First-principles data

- Sc(TeO3)F (Pnna), at 300 K: DFT-r2SCAN ω at 50% κph accumulation 67 cm^-1, ω at 90% κph accumulation 331 cm^-1